Computed values

Within GGA-PBE, cesium tetraiodocadmate (P2_1/m, no. 11) is found to have a calculated min. direct gap of 2.91 eV.